DFT results

Zn5S2Te3 in Imm2, No. 44 was studied in DFT (r2SCAN), where its density equals 5.208 g/cm^3, its mean NN distance equals 2.454 Å, its lattice constant a equals 4.127 Å, its lattice parameter b equals 20.73 Å, its lattice constant c equals 5.768 Å and its average distance from the Zn site to its 4 nearest neighbors equals 2.528 Å. MgIn2ZrN4 in I-42m, No. 121 was studied in hybrid DFT (HSE06), where its density equals 5.632 g/cm^3, its mean NN distance equals 2.098 Å, its lattice constant a equals 4.921 Å, its lattice constant c equals 9.769 Å and its average distance from the Zr site to its 4 nearest neighbors equals 2.070 Å. Ba2Zn3CdO6 in C2, No. 5 was studied in DFT (r2SCAN), where its density equals 6.705 g/cm^3, its mean NN distance equals 2.143 Å, its lattice constant a equals 5.633 Å, its lattice parameter b equals 10.80 Å, its lattice constant c equals 5.656 Å and its conventional unit cell angle β equals 102.1 °. Within DFT (r2SCAN), In5PSb4 in I-4 is found to have a density of 5.486 g/cm^3, a mean NN distance of 2.705 Å, a lattice constant a of 10.14 Å, a lattice constant c of 6.423 Å and an average distance from the In site to its 4 nearest neighbors of 2.783 Å. Within DFT (r2SCAN), CsKH2O2 in P1, No. 1 is found to have a density of 3.385 g/cm^3, a mean NN distance of 1.566 Å, a mean K–neighbor distance (9 nearest neighbors) of 2.758 Å and a mean Cs–neighbor distance (9 nearest neighbors) of 3.067 Å. Within DFT (r2SCAN), CdB2SiO6 in R-3, No. 148 is found to have a density of 4.694 g/cm^3, a mean NN distance of 1.511 Å, a lattice constant a of 4.603 Å, a lattice constant c of 14.93 Å and an average distance from the Si site to its 6 nearest neighbors of 1.787 Å. NaInS2 in R-3m was studied in DFT (PBEsol), where its density equals 4.045 g/cm^3, its mean NN distance equals 2.694 Å, its lattice constant a equals 3.800 Å, its lattice constant c equals 19.89 Å and its average distance from the S site to its 6 nearest neighbors equals 2.754 Å. As measured, it has a = 3.803, c = 19.89 Å (α-NaFeO2 type, X-ray diffraction). Within DFT (r2SCAN), Ca2Zn4S5Se in P3m1, No. 156 is found to have a density of 3.422 g/cm^3, a mean NN distance of 2.406 Å, a lattice constant a of 4.002 Å, a lattice constant c of 20.32 Å and an average distance from the Ca site to its 4 nearest neighbors of 2.644 Å. Within DFT (PBEsol), GdOH in P4/nmm, No. 129 is found to have a density of 8.762 g/cm^3, a mean NN distance of 2.292 Å, a lattice constant a of 3.322 Å, a lattice constant c of 5.986 Å and an average distance from the H site to its 8 nearest neighbors of 2.313 Å. Within DFT (r2SCAN), CSi3 in Pmn21, No. 31 is found to have a density of 2.762 g/cm^3, a mean NN distance of 2.004 Å, a lattice constant a of 3.388 Å, a lattice parameter b of 7.059 Å, a lattice constant c of 4.839 Å and an average distance from the C site to its 4 nearest neighbors of 1.956 Å. Hf3Ti3Mo2WCu3 in Imm2 was studied in DFT (r2SCAN), where its density equals 10.64 g/cm^3, its mean NN distance equals 2.753 Å, its lattice constant a equals 4.508 Å, its lattice parameter b equals 13.53 Å, its lattice constant c equals 6.374 Å and its mean Mo–neighbor distance (8 nearest neighbors) equals 2.759 Å. Co4PdPt3 in I4/mmm, No. 139 was studied in DFT (r2SCAN), where its density equals 14.43 g/cm^3, its mean NN distance equals 2.655 Å, its lattice constant a equals 5.353 Å, its lattice constant c equals 7.448 Å, its mean Pt–neighbor distance (12 nearest neighbors) equals 2.662 Å and its mean Pd–neighbor distance (12 nearest neighbors) equals 2.662 Å. Within DFT (r2SCAN), KBiNb2O6 in P4mm, No. 99 is found to have a density of 6.543 g/cm^3, a mean NN distance of 2.134 Å, a lattice constant a of 5.795 Å, a lattice constant c of 4.005 Å and an average distance from the Nb site to its 5 nearest neighbors of 2.032 Å. Within DFT (r2SCAN), Mg3CuAl3Si2 in P-62m, No. 189 is found to have a density of 3.002 g/cm^3, a mean NN distance of 2.596 Å, a lattice constant a of 6.618 Å, a lattice constant c of 3.990 Å and an average distance from the Cu site to its 9 nearest neighbors of 2.600 Å. RbK2Cu3AsP in R3m, No. 160 was studied in DFT (r2SCAN), where its density equals 3.917 g/cm^3, its mean NN distance equals 2.700 Å, its lattice constant a equals 5.756 Å, its lattice constant c equals 20.40 Å, its mean As–neighbor distance (3 nearest neighbors) equals 2.341 Å and its mean P–neighbor distance (3 nearest neighbors) equals 2.230 Å. Within DFT (PBEsol), KLi2As in R3m, No. 160 is found to have a density of 2.124 g/cm^3, a mean NN distance of 2.693 Å, a lattice constant a of 4.448 Å, a lattice constant c of 17.51 Å and an average distance from the As site to its 6 nearest neighbors of 2.594 Å. Within DFT (PBEsol), Mg2YAs2 in P-3m1 is found to have a density of 4.367 g/cm^3, a mean NN distance of 2.682 Å, a lattice constant a of 4.296 Å, a lattice constant c of 6.835 Å and an average distance from the Y site to its 6 nearest neighbors of 2.983 Å. Within DFT (r2SCAN), Ag2Al2TeSe3 in C2 is found to have a density of 5.050 g/cm^3, a mean NN distance of 2.494 Å, a lattice constant a of 12.64 Å, a lattice parameter b of 6.042 Å, a lattice constant c of 6.164 Å and a conventional unit cell angle β of 117.7 °. Within DFT (r2SCAN), AuIn5 in P4/mmm, No. 123 is found to have a density of 8.739 g/cm^3, a mean NN distance of 3.150 Å, a lattice constant a of 3.320 Å, a lattice constant c of 13.29 Å and an average distance from the Au site to its 12 nearest neighbors of 3.093 Å. coloradoite (mercury telluride) (-1.2% biaxial strain parallel to (001)) was studied in DFT (r2SCAN), where its density equals 7.717 g/cm^3, its mean NN distance equals 2.842 Å, its shortest Te–neighbor distance in the first coordination shell equals 2.842 Å, its largest Te–ligand distance in the first coordination shell equals 2.842 Å and its (001) out-of-plane strain equals 1.655 %. In the lab, unstrained HgTe (F-43m) shows a density of 8.08 g/cm³ (single crystal, 298 K). Within DFT (r2SCAN), HfTi2Ru3Fe3Ge3 in Imm2, No. 44 is found to have a density of 10.01 g/cm^3, a mean NN distance of 2.553 Å, a lattice constant a of 4.221 Å, a lattice parameter b of 12.66 Å, a lattice constant c of 5.976 Å and a mean Ti–neighbor distance (8 nearest neighbors) of 2.568 Å. Sr2Mg3AsP7 in Cm, No. 8 was studied in DFT (r2SCAN), where its density equals 3.205 g/cm^3, its mean NN distance equals 2.428 Å, its lattice constant a equals 6.668 Å, its lattice parameter b equals 11.81 Å, its lattice constant c equals 7.525 Å and its conventional unit cell angle β equals 109.3 °. Ni2TiAl in Fm-3m was studied in DFT (PBEsol), where its density equals 6.450 g/cm^3, its mean NN distance equals 2.524 Å, its lattice constant a equals 5.828 Å and its average distance from the Ni site to its 8 nearest neighbors equals 2.524 Å. In experiments on it, the density is 6.38 g/cm³ (DO3) and a = 5.865 Å (L2_1). Mg2GaSn in I4/mmm, No. 139 was studied in DFT (r2SCAN), where its density equals 4.676 g/cm^3, its mean NN distance equals 3.065 Å, its lattice constant a equals 4.494 Å, its lattice constant c equals 8.338 Å and its average distance from the Ga site to its 12 nearest neighbors equals 3.102 Å.